Relaxed structures from a DFT study of Ru at the coincidence interface of Cu(111) with Ta-terminated rock-salt TaN(111)

They can include metastable forms and reference structures, such as a clean host or a free molecule. Learned potentials proposed many of the starting structures, and made any amorphous part.

A periodic cell (Cu90N27RuTa36), relaxed in r2SCAN with the first 31 atoms held:
154
Lattice="8.849 2.1896 0 -6.3207 6.5687 0 -0.1344 -0.0832 24.7872" pbc="T T T"
N 7.215 2.768 20.003
N 2.068 4.055 20.027
N 5.17 4.877 20.002
N -0.067 6.263 20.035
N 3.069 7.155 19.972
N 1.239 1.227 20.11
N 4.241 1.917 20.127
N -2.952 5.534 20.111
N -0.879 3.367 20.163
Ta 1.726 5.855 21.244
Ta 2.958 0.715 21.276
Ta 5.993 1.456 21.348
Ta 3.802 3.659 21.331
Ta 0.859 2.966 21.392
Ta -4.254 4.325 21.374
Ta -1.238 5.134 21.383
Ta -6.3 6.526 21.372
Ta -2.135 2.138 21.494
Cu 2.815 2.217 23.488
Cu 1.881 4.418 23.471
Cu -4.516 6.466 23.514
Cu 0.386 6.465 23.469
Cu 2.893 6.743 23.49
Cu -1.986 6.762 23.5
Cu 0.352 1.827 23.629
Cu 7.64 2.165 23.6
Cu 5.226 2.514 23.591
Cu -0.539 4.129 23.614
Cu -2.955 4.54 23.603
Cu 4.375 4.782 23.573
Cu -2.065 2.259 23.967
Cu 3.156 3.787 0.807
Cu -0.689 5.914 0.813
Cu 1.841 5.956 0.797
Cu 3.066 8.183 0.818
Cu 1.868 1.548 0.889
Cu 4.337 1.587 0.878
Cu 0.664 3.697 0.907
Cu -3.189 5.994 0.89
Cu 4.393 6.061 0.878
Cu 0.478 8.113 0.889
Cu -0.683 1.531 1.035
Cu -1.909 3.811 1.035
Cu 5.593 3.793 1.015
Cu 0.576 5.223 2.905
Cu 3.1 5.229 2.894
Cu -4.491 5.251 2.948
Cu 1.833 7.413 2.897
Cu 0.6 0.837 2.992
Cu 3.106 0.848 2.994
Cu -0.668 3.037 3.009
Cu 1.868 3.027 2.963
Cu 4.345 3.024 2.984
Cu 6.879 3.013 3.002
Cu 5.615 5.247 3
Cu -1.955 5.255 2.997
Cu -0.711 7.395 2.952
Cu -1.964 2.297 5.024
Cu 0.584 2.3 5.039
Cu 5.612 2.281 5.032
Cu 8.158 2.282 5.014
Cu -3.236 4.507 5.032
Cu -0.687 4.502 5.027
Cu 1.836 4.494 4.994
Cu 4.34 4.494 5.015
Cu 0.569 6.668 4.988
Cu 3.085 6.681 4.986
Cu 3.098 2.294 5.079
Cu -4.485 6.681 5.07
Cu -1.962 6.683 5.077
Cu -0.693 1.545 7.045
Cu 5.586 3.745 7.04
Cu -1.969 3.767 7.045
Cu 0.582 3.771 7.071
Cu 3.068 3.762 7.115
Cu -5.759 5.928 7.107
Cu -3.237 5.946 7.148
Cu 1.822 5.94 7.077
Cu -0.689 5.953 7.116
Cu 4.321 5.959 7.061
Cu 0.561 8.094 7.056
Cu 1.821 1.568 7.155
Cu 4.355 1.558 7.167
Cu -0.677 3.012 9.022
Cu 6.841 2.971 9
Cu 5.58 5.235 9.017
Cu 0.531 0.761 9.181
Cu 3.076 0.83 9.248
Cu 1.77 3.018 9.242
Cu 4.28 3.066 9.179
Cu -4.48 5.184 9.229
Cu -1.908 5.232 9.158
Cu 0.584 5.218 9.193
Cu 3.06 5.232 9.197
Cu 1.817 7.367 9.176
Cu -0.695 7.429 9.263
Cu -1.984 2.245 10.845
Cu 7.841 2.205 11.219
Cu -0.514 4.25 11.21
Cu -2.97 4.436 11.193
Cu 4.42 4.74 11.245
Cu 0.42 2.02 11.281
Cu 2.935 2.322 11.34
Cu 5.424 2.516 11.252
Cu -4.496 6.569 11.334
Cu 1.926 4.48 11.386
Cu 0.561 6.559 11.366
Cu 3.033 6.755 11.372
Ru -1.922 6.71 11.509
Ta -1.933 2.315 13.322
Ta 0.188 0.163 13.477
Ta 6.022 1.521 13.52
Ta 1.005 3.063 13.548
Ta 3.904 3.672 13.511
Ta -4.093 4.548 13.466
Ta -1.133 5.258 13.493
Ta 3.099 0.883 13.551
Ta 1.824 5.947 13.672
N 5.677 3.341 14.668
N -2.39 3.967 14.74
N 3.651 5.458 14.711
N -0.336 1.817 14.785
N -4.5 6.192 14.818
N 1.456 7.796 14.757
N 0.424 4.627 14.921
N -1.611 6.881 14.936
N 2.63 2.513 14.959
Ta 2.27 4.345 16.006
Ta 0.228 6.467 16.013
Ta 5.217 4.947 16.141
Ta 3.064 7.112 16.14
Ta 1.262 1.208 16.207
Ta 4.479 2.16 16.163
Ta 7.215 2.809 16.151
Ta -0.872 3.371 16.208
Ta -2.958 5.537 16.191
N 3.118 0.853 17.188
N 1.022 3.057 17.269
N -1.113 5.269 17.26
N 3.769 3.778 17.457
N 1.734 5.868 17.522
N -0.283 7.957 17.482
N -0.027 -0.042 17.567
N -4.23 4.339 17.613
N -2.114 2.16 17.67
Ta -0.272 1.831 18.705
Ta 2.549 2.353 18.7
Ta 5.412 3.075 18.705
Ta -2.367 4.006 18.709
Ta 0.349 4.536 18.705
Ta -4.473 6.229 18.662
Ta -1.753 6.8 18.709
Ta 3.38 5.324 18.896
Ta 1.255 7.525 18.899

A periodic cell (Cu90N27RuTa36), relaxed in r2SCAN with the first 31 atoms held:
154
Lattice="8.849 2.1896 0 -6.3207 6.5687 0 -0.1344 -0.0832 24.7872" pbc="T T T"
N 7.215 2.768 20.003
N 2.068 4.055 20.027
N 5.17 4.877 20.002
N -0.067 6.263 20.035
N 3.069 7.155 19.972
N 1.239 1.227 20.11
N 4.241 1.917 20.127
N -2.952 5.534 20.111
N -0.879 3.367 20.163
Ta 1.726 5.855 21.244
Ta 2.958 0.715 21.276
Ta 5.993 1.456 21.348
Ta 3.802 3.659 21.331
Ta 0.859 2.966 21.392
Ta -4.254 4.325 21.374
Ta -1.238 5.134 21.383
Ta -6.3 6.526 21.372
Ta -2.135 2.138 21.494
Cu 2.815 2.217 23.488
Cu 1.881 4.418 23.471
Cu -4.516 6.466 23.514
Cu 0.386 6.465 23.469
Cu 2.893 6.743 23.49
Cu -1.986 6.762 23.5
Cu 0.352 1.827 23.629
Cu 7.64 2.165 23.6
Cu 5.226 2.514 23.591
Cu -0.539 4.129 23.614
Cu -2.955 4.54 23.603
Cu 4.375 4.782 23.573
Cu -2.065 2.259 23.967
Cu 3.172 3.786 0.804
Cu -0.673 5.915 0.817
Cu -5.768 5.992 0.818
Cu 1.857 5.956 0.797
Cu 1.883 1.547 0.887
Cu 4.354 1.586 0.881
Cu 0.681 3.697 0.9
Cu -3.173 5.995 0.888
Cu 4.411 6.06 0.88
Cu 0.495 8.113 0.893
Cu -0.669 1.53 1.033
Cu -1.892 3.811 1.036
Cu 5.609 3.79 1.016
Cu 0.604 5.223 2.904
Cu 3.128 5.23 2.893
Cu -4.463 5.252 2.949
Cu 1.86 7.412 2.899
Cu 0.625 0.836 2.99
Cu 3.131 0.848 2.993
Cu -0.638 3.038 3.005
Cu 1.894 3.028 2.955
Cu 4.371 3.024 2.985
Cu 6.906 3.014 3.004
Cu 5.643 5.245 3.003
Cu -1.93 5.255 2.998
Cu -0.684 7.395 2.957
Cu -1.922 2.301 5.025
Cu 0.624 2.3 5.035
Cu 5.648 2.284 5.032
Cu 8.194 2.283 5.015
Cu -3.2 4.505 5.035
Cu -0.65 4.503 5.023
Cu 1.876 4.495 4.99
Cu 4.377 4.494 5.018
Cu 0.606 6.668 4.992
Cu 3.126 6.681 4.987
Cu 3.132 2.298 5.074
Cu -4.448 6.683 5.072
Cu -1.929 6.683 5.077
Cu -0.637 1.549 7.043
Cu -1.917 3.775 7.048
Cu 5.644 3.754 7.041
Cu 0.638 3.776 7.063
Cu 3.121 3.764 7.119
Cu -5.712 5.926 7.107
Cu 1.874 5.942 7.075
Cu -0.644 5.954 7.111
Cu 4.37 5.957 7.069
Cu 0.607 8.101 7.059
Cu 1.876 1.57 7.162
Cu 4.399 1.563 7.153
Cu -3.191 5.942 7.153
Cu -0.604 3.024 9.009
Cu 6.911 2.989 9.005
Cu 5.649 5.246 9.027
Cu 0.6 0.756 9.175
Cu 3.141 0.825 9.247
Cu 4.356 3.066 9.17
Cu -4.429 5.172 9.24
Cu -1.852 5.232 9.177
Cu 0.636 5.226 9.185
Cu 3.115 5.229 9.197
Cu -0.646 7.432 9.234
Cu 1.863 7.366 9.176
Cu 1.84 3.018 9.257
Cu -1.886 2.297 10.852
Cu 0.501 2.04 11.246
Cu 7.929 2.223 11.188
Cu 5.577 2.526 11.22
Cu -0.46 4.292 11.232
Cu 4.504 4.76 11.23
Cu -2.888 4.503 11.263
Cu -4.413 6.538 11.336
Cu 1.945 4.544 11.366
Cu 0.541 6.603 11.373
Cu -1.849 6.723 11.354
Cu 3.064 6.762 11.389
Ru 3.079 2.33 11.5
Ta -1.949 2.372 13.334
Ta 0.218 0.176 13.456
Ta 5.964 1.502 13.514
Ta 1.014 3.075 13.531
Ta 3.903 3.719 13.481
Ta -4.088 4.527 13.51
Ta -1.148 5.244 13.533
Ta 3.077 0.855 13.556
Ta 1.801 5.948 13.673
N 5.675 3.329 14.652
N 1.421 7.81 14.668
N -0.341 1.827 14.763
N -2.406 3.967 14.792
N 3.622 5.48 14.781
N -4.529 6.178 14.843
N 2.62 2.498 14.944
N 0.398 4.637 14.929
N -1.616 6.889 14.95
Ta 2.236 4.346 16.005
Ta 0.216 6.497 16.023
Ta 7.236 2.779 16.133
Ta 2.994 7.145 16.137
Ta 1.222 1.2 16.196
Ta 4.47 2.17 16.159
Ta -0.88 3.364 16.218
Ta 5.218 4.896 16.154
Ta -2.946 5.573 16.217
N 3.092 0.876 17.192
N 1.017 3.047 17.272
N -1.104 5.269 17.267
N 3.745 3.78 17.449
N 1.722 5.866 17.525
N -0.299 7.972 17.5
N -0.026 -0.03 17.609
N -4.252 4.338 17.555
N -2.108 2.142 17.668
Ta -0.277 1.839 18.711
Ta 2.548 2.357 18.707
Ta 5.393 3.094 18.707
Ta -2.383 4.001 18.699
Ta 0.347 4.537 18.708
Ta -4.467 6.215 18.663
Ta -1.765 6.799 18.708
Ta 3.379 5.327 18.885
Ta 1.253 7.531 18.909

A periodic cell (Cu90N27RuTa36), relaxed in r2SCAN with the first 31 atoms held:
154
Lattice="8.849 2.1896 0 -6.3207 6.5687 0 -0.1344 -0.0832 24.7872" pbc="T T T"
N 7.215 2.768 20.003
N 2.068 4.055 20.027
N 5.17 4.877 20.002
N -0.067 6.263 20.035
N 3.069 7.155 19.972
N 1.239 1.227 20.11
N 4.241 1.917 20.127
N -2.952 5.534 20.111
N -0.879 3.367 20.163
Ta 1.726 5.855 21.244
Ta 2.958 0.715 21.276
Ta 5.993 1.456 21.348
Ta 3.802 3.659 21.331
Ta 0.859 2.966 21.392
Ta -4.254 4.325 21.374
Ta -1.238 5.134 21.383
Ta -6.3 6.526 21.372
Ta -2.135 2.138 21.494
Cu 2.815 2.217 23.488
Cu 1.881 4.418 23.471
Cu -4.516 6.466 23.514
Cu 0.386 6.465 23.469
Cu 2.893 6.743 23.49
Cu -1.986 6.762 23.5
Cu 0.352 1.827 23.629
Cu 7.64 2.165 23.6
Cu 5.226 2.514 23.591
Cu -0.539 4.129 23.614
Cu -2.955 4.54 23.603
Cu 4.375 4.782 23.573
Cu -2.065 2.259 23.967
Cu 3.164 3.794 0.806
Cu -0.682 5.922 0.815
Cu -5.777 6 0.815
Cu 1.849 5.963 0.797
Cu 1.875 1.556 0.889
Cu 4.344 1.593 0.879
Cu 0.671 3.705 0.904
Cu -3.181 6.001 0.888
Cu 4.4 6.068 0.875
Cu 0.485 8.122 0.893
Cu -0.675 1.538 1.033
Cu -1.9 3.817 1.034
Cu 5.6 3.799 1.016
Cu 0.587 5.236 2.904
Cu 3.111 5.242 2.893
Cu -4.48 5.263 2.945
Cu 1.844 7.425 2.898
Cu 0.611 0.848 2.99
Cu 3.116 0.86 2.992
Cu -0.653 3.049 3.007
Cu 1.879 3.04 2.96
Cu 4.356 3.035 2.984
Cu 6.892 3.029 3.003
Cu -1.944 5.267 2.996
Cu 5.626 5.261 2.998
Cu -0.701 7.408 2.956
Cu -1.949 2.321 5.022
Cu 0.602 2.316 5.037
Cu 5.63 2.303 5.031
Cu 8.174 2.301 5.014
Cu -3.222 4.526 5.033
Cu -0.671 4.519 5.024
Cu 1.853 4.513 4.992
Cu 4.355 4.512 5.012
Cu 0.584 6.687 4.989
Cu 3.101 6.699 4.984
Cu 3.113 2.312 5.074
Cu -4.47 6.697 5.069
Cu -1.95 6.7 5.078
Cu -0.678 1.575 7.041
Cu -1.949 3.803 7.046
Cu 5.609 3.777 7.038
Cu 1.846 1.589 7.15
Cu 0.606 3.794 7.068
Cu 3.091 3.784 7.111
Cu -5.741 5.951 7.11
Cu -0.667 5.978 7.112
Cu 1.843 5.966 7.077
Cu 4.336 5.982 7.059
Cu 0.583 8.124 7.057
Cu 4.379 1.587 7.155
Cu -3.221 5.97 7.16
Cu -0.656 3.05 9.017
Cu 6.863 3.01 9.004
Cu 5.602 5.277 9.011
Cu 0.555 0.795 9.163
Cu 3.111 0.867 9.241
Cu 1.802 3.036 9.235
Cu 4.318 3.098 9.178
Cu -4.465 5.204 9.245
Cu 0.608 5.243 9.194
Cu 3.08 5.247 9.191
Cu -1.88 5.271 9.169
Cu 1.835 7.39 9.178
Cu -0.665 7.459 9.244
Cu -1.983 2.308 10.844
Cu 0.409 2.107 11.229
Cu 7.845 2.242 11.186
Cu -0.505 4.306 11.217
Cu -2.926 4.525 11.224
Cu 3.009 2.362 11.344
Cu 5.449 2.541 11.277
Cu 4.441 4.768 11.255
Cu -1.866 6.785 11.347
Cu 1.926 4.491 11.376
Cu 0.509 6.593 11.393
Cu 2.995 6.724 11.369
Ru -4.47 6.618 11.467
Ta -1.972 2.369 13.323
Ta 0.2 0.162 13.423
Ta 3.108 0.86 13.547
Ta 5.998 1.525 13.549
Ta 1.017 3.067 13.517
Ta 3.914 3.721 13.538
Ta -4.099 4.543 13.476
Ta -1.158 5.266 13.51
Ta 1.802 5.929 13.681
N 5.691 3.342 14.669
N 1.456 7.787 14.714
N -0.334 1.824 14.751
N -2.408 3.974 14.764
N 3.634 5.488 14.785
N -4.506 6.205 14.801
N 2.621 2.497 14.942
N 0.383 4.622 14.895
N -1.603 6.884 14.953
Ta 2.225 4.328 15.977
Ta 0.22 6.47 16.005
Ta 7.254 2.791 16.144
Ta 1.233 1.187 16.19
Ta 4.466 2.16 16.161
Ta -0.879 3.362 16.2
Ta 5.239 4.92 16.152
Ta -2.96 5.563 16.199
Ta 3.053 7.173 16.153
N 3.102 0.871 17.186
N 1.016 3.043 17.262
N -1.111 5.266 17.259
N 3.749 3.79 17.425
N 1.737 5.871 17.505
N -0.286 7.964 17.479
N -0.03 -0.026 17.621
N -4.231 4.328 17.589
N -2.104 2.148 17.671
Ta -0.271 1.847 18.717
Ta 2.551 2.364 18.697
Ta 5.395 3.09 18.699
Ta -2.368 4.007 18.709
Ta 0.35 4.536 18.7
Ta -4.467 6.22 18.668
Ta -1.756 6.798 18.703
Ta 3.378 5.317 18.879
Ta 1.247 7.532 18.907

A periodic cell (Cu90N27RuTa36), relaxed in r2SCAN with the first 31 atoms held:
154
Lattice="8.849 2.1896 0 -6.3207 6.5687 0 -0.1344 -0.0832 24.7872" pbc="T T T"
N 7.215 2.768 20.003
N 2.068 4.055 20.027
N 5.17 4.877 20.002
N -0.067 6.263 20.035
N 3.069 7.155 19.972
N 1.239 1.227 20.11
N 4.241 1.917 20.127
N -2.952 5.534 20.111
N -0.879 3.367 20.163
Ta 1.726 5.855 21.244
Ta 2.958 0.715 21.276
Ta 5.993 1.456 21.348
Ta 3.802 3.659 21.331
Ta 0.859 2.966 21.392
Ta -4.254 4.325 21.374
Ta -1.238 5.134 21.383
Ta -6.3 6.526 21.372
Ta -2.135 2.138 21.494
Cu 2.815 2.217 23.488
Cu 1.881 4.418 23.471
Cu -4.516 6.466 23.514
Cu 0.386 6.465 23.469
Cu 2.893 6.743 23.49
Cu -1.986 6.762 23.5
Cu 0.352 1.827 23.629
Cu 7.64 2.165 23.6
Cu 5.226 2.514 23.591
Cu -0.539 4.129 23.614
Cu -2.955 4.54 23.603
Cu 4.375 4.782 23.573
Cu -2.065 2.259 23.967
Cu 3.174 3.781 0.803
Cu -0.672 5.91 0.817
Cu 1.86 5.95 0.799
Cu -5.767 5.987 0.819
Cu 1.885 1.542 0.888
Cu 4.356 1.582 0.881
Cu 0.682 3.692 0.9
Cu -3.173 5.989 0.891
Cu 4.412 6.055 0.881
Cu 0.497 8.108 0.894
Cu -0.668 1.525 1.033
Cu -1.888 3.807 1.037
Cu 5.611 3.785 1.02
Cu 0.604 5.214 2.905
Cu 3.13 5.219 2.895
Cu 1.862 7.403 2.899
Cu 0.628 0.827 2.989
Cu 3.135 0.839 2.996
Cu -0.636 3.029 3.008
Cu 1.896 3.019 2.958
Cu 4.373 3.015 2.987
Cu 6.908 3.006 3.007
Cu -4.462 5.242 2.953
Cu -1.927 5.247 3.003
Cu 5.647 5.24 3.004
Cu -0.683 7.387 2.957
Cu -1.92 2.29 5.029
Cu 0.624 2.287 5.04
Cu 5.648 2.273 5.037
Cu 8.198 2.272 5.015
Cu -3.195 4.495 5.044
Cu -0.648 4.491 5.029
Cu 1.874 4.482 4.993
Cu 4.382 4.481 5.015
Cu 0.608 6.657 4.99
Cu 3.125 6.665 4.985
Cu 3.134 2.283 5.077
Cu -4.446 6.668 5.071
Cu -1.923 6.671 5.086
Cu 5.646 3.744 7.045
Cu -0.641 1.534 7.052
Cu -1.908 3.76 7.064
Cu 0.634 3.757 7.074
Cu 3.123 3.751 7.109
Cu -5.711 5.905 7.099
Cu -0.634 5.941 7.118
Cu 1.876 5.923 7.08
Cu 4.371 5.941 7.065
Cu 0.609 8.085 7.055
Cu 1.872 1.551 7.159
Cu 4.401 1.551 7.17
Cu -3.187 5.931 7.161
Cu -0.589 2.99 9.047
Cu 6.897 2.962 9.007
Cu 5.639 5.241 9.029
Cu 0.591 0.716 9.169
Cu 1.854 2.993 9.235
Cu 4.356 3.068 9.171
Cu -4.431 5.151 9.231
Cu -1.841 5.23 9.173
Cu 0.645 5.192 9.198
Cu 3.118 5.208 9.205
Cu 1.857 7.339 9.171
Cu 3.131 0.817 9.259
Cu -0.642 7.421 9.258
Cu -1.931 2.253 10.838
Cu 7.779 2.129 11.207
Cu -0.453 4.264 11.232
Cu 3.075 2.297 11.328
Cu 5.439 2.542 11.279
Cu -2.843 4.499 11.254
Cu 4.5 4.801 11.286
Cu -4.326 6.466 11.331
Ru 0.51 1.936 11.425
Cu 2.002 4.45 11.382
Cu 0.528 6.507 11.39
Cu -1.843 6.754 11.367
Cu 3.033 6.753 11.375
Ta -1.911 2.366 13.308
Ta 0.22 0.172 13.41
Ta 3.102 0.868 13.54
Ta 5.997 1.512 13.537
Ta 0.999 3.088 13.526
Ta 3.929 3.716 13.547
Ta -4.063 4.546 13.482
Ta -1.145 5.261 13.53
Ta 1.835 5.958 13.673
N 5.721 3.347 14.637
N 3.651 5.487 14.744
N 1.46 7.809 14.698
N -0.316 1.821 14.758
N -2.393 3.958 14.773
N -4.512 6.201 14.82
N 2.611 2.496 14.941
N 0.419 4.67 14.94
N -1.622 6.886 14.944
Ta 2.268 4.345 16.005
Ta 0.21 6.518 16.02
Ta 4.464 2.173 16.129
Ta 7.246 2.798 16.133
Ta 5.214 4.909 16.143
Ta 3.026 7.13 16.138
Ta 1.246 1.2 16.206
Ta -0.865 3.364 16.214
Ta -2.95 5.562 16.199
N 3.116 0.872 17.189
N 1.027 3.056 17.268
N -1.105 5.268 17.262
N 3.754 3.767 17.453
N 1.719 5.871 17.51
N -0.306 7.99 17.499
N -0.029 -0.038 17.597
N -4.232 4.333 17.579
N -2.116 2.157 17.665
Ta -0.278 1.837 18.708
Ta 2.543 2.352 18.703
Ta 5.396 3.099 18.716
Ta -2.37 4.011 18.708
Ta 0.35 4.536 18.706
Ta -4.471 6.221 18.663
Ta -1.763 6.793 18.71
Ta 3.375 5.327 18.876
Ta 1.256 7.527 18.904

A periodic cell (Cu90N27RuTa36), relaxed in r2SCAN with the first 31 atoms held:
154
Lattice="8.849 2.1896 0 -6.3207 6.5687 0 -0.1344 -0.0832 24.7872" pbc="T T T"
N 7.215 2.768 20.003
N 2.068 4.055 20.027
N 5.17 4.877 20.002
N -0.067 6.263 20.035
N 3.069 7.155 19.972
N 1.239 1.227 20.11
N 4.241 1.917 20.127
N -2.952 5.534 20.111
N -0.879 3.367 20.163
Ta 1.726 5.855 21.244
Ta 2.958 0.715 21.276
Ta 5.993 1.456 21.348
Ta 3.802 3.659 21.331
Ta 0.859 2.966 21.392
Ta -4.254 4.325 21.374
Ta -1.238 5.134 21.383
Ta -6.3 6.526 21.372
Ta -2.135 2.138 21.494
Cu 2.815 2.217 23.488
Cu 1.881 4.418 23.471
Cu -4.516 6.466 23.514
Cu 0.386 6.465 23.469
Cu 2.893 6.743 23.49
Cu -1.986 6.762 23.5
Cu 0.352 1.827 23.629
Cu 7.64 2.165 23.6
Cu 5.226 2.514 23.591
Cu -0.539 4.129 23.614
Cu -2.955 4.54 23.603
Cu 4.375 4.782 23.573
Cu -2.065 2.259 23.967
Cu 3.173 3.792 0.807
Cu -0.671 5.921 0.82
Cu -5.768 5.999 0.82
Cu 1.859 5.961 0.798
Cu 1.884 1.554 0.891
Cu 4.356 1.591 0.882
Cu 0.681 3.703 0.904
Cu -3.171 6 0.889
Cu 4.411 6.066 0.877
Cu 0.498 8.119 0.899
Cu -0.668 1.539 1.036
Cu -1.89 3.816 1.036
Cu 5.609 3.796 1.019
Cu 0.606 5.233 2.908
Cu 3.129 5.239 2.896
Cu -4.46 5.261 2.948
Cu 1.862 7.421 2.905
Cu 0.627 0.847 2.996
Cu 3.135 0.857 2.996
Cu -0.636 3.049 3.012
Cu 1.897 3.038 2.964
Cu 4.374 3.032 2.99
Cu 6.908 3.025 3.008
Cu -1.926 5.266 3.002
Cu 5.645 5.258 3.002
Cu -0.682 7.406 2.964
Cu -1.923 2.315 5.026
Cu 0.626 2.315 5.048
Cu 5.651 2.299 5.045
Cu 8.197 2.295 5.019
Cu -3.193 4.52 5.04
Cu -0.645 4.518 5.032
Cu 1.877 4.509 4.998
Cu 4.379 4.506 5.017
Cu 0.609 6.681 4.998
Cu 3.129 6.693 4.989
Cu 3.137 2.307 5.082
Cu -4.442 6.694 5.07
Cu -1.921 6.696 5.09
Cu 5.639 3.777 7.049
Cu -0.648 1.564 7.051
Cu -1.91 3.79 7.057
Cu 0.637 3.796 7.083
Cu 3.121 3.78 7.118
Cu -5.706 5.943 7.099
Cu -0.634 5.971 7.135
Cu 1.877 5.963 7.086
Cu 4.377 5.975 7.066
Cu 0.611 8.116 7.065
Cu 1.877 1.582 7.16
Cu 4.404 1.582 7.175
Cu -3.18 5.96 7.166
Cu -0.602 3.031 9.028
Cu 6.877 3 9.017
Cu 5.646 5.28 9.034
Cu 0.586 0.771 9.162
Cu 1.84 3.03 9.247
Cu 4.341 3.099 9.191
Cu -4.429 5.202 9.23
Cu -1.826 5.242 9.203
Cu 0.665 5.247 9.231
Cu 3.136 5.256 9.195
Cu 1.872 7.402 9.176
Cu 3.139 0.839 9.259
Cu -0.64 7.451 9.257
Cu -1.911 2.309 10.845
Cu 7.829 2.23 11.219
Cu 0.507 1.922 11.269
Cu 3.009 2.28 11.342
Cu 5.442 2.57 11.288
Cu -2.931 4.559 11.261
Cu 4.517 4.81 11.285
Cu -4.401 6.547 11.35
Ru -0.39 4.253 11.408
Cu 2.093 4.496 11.375
Cu 0.565 6.62 11.371
Cu -1.848 6.782 11.359
Cu 3.057 6.795 11.377
Ta -2.011 2.27 13.322
Ta 0.179 0.112 13.476
Ta 5.978 1.489 13.532
Ta 1.007 3.047 13.504
Ta 3.884 3.672 13.522
Ta -4.142 4.506 13.527
Ta -1.183 5.238 13.491
Ta 3.087 0.848 13.552
Ta 1.776 5.914 13.655
N -0.343 1.821 14.723
N 5.658 3.301 14.684
N -2.405 3.937 14.732
N 3.604 5.434 14.79
N -4.51 6.198 14.81
N 1.418 7.778 14.757
N 2.622 2.485 14.936
N 0.36 4.583 14.856
N -1.618 6.905 14.955
Ta 2.197 4.33 15.997
Ta 0.229 6.415 15.997
Ta 7.256 2.827 16.147
Ta 3.066 7.157 16.138
Ta 1.225 1.205 16.174
Ta 4.452 2.156 16.175
Ta -0.886 3.354 16.193
Ta 5.241 4.925 16.154
Ta -2.952 5.551 16.183
N 3.085 0.854 17.178
N 1.011 3.039 17.271
N -1.118 5.258 17.261
N 3.752 3.796 17.438
N -0.27 7.965 17.445
N 1.747 5.878 17.511
N -0.025 -0.039 17.591
N -4.232 4.329 17.586
N -2.114 2.156 17.691
Ta -0.27 1.833 18.711
Ta 2.557 2.358 18.698
Ta 5.399 3.075 18.699
Ta -2.369 4.012 18.711
Ta 0.35 4.539 18.7
Ta -4.466 6.221 18.662
Ta -1.749 6.812 18.696
Ta 3.376 5.319 18.89
Ta 1.24 7.53 18.898
